Crystal  Symmetry  Theory  Remark  Hole mass (harmonic mean over directions) [m_e]
Ba3Ti2SnO9  Cmm2  DFT (r2SCAN)  doubtful  1.183
matlockite-type bismuth oxide iodide  -  optB88-vdW  doubtful  0.645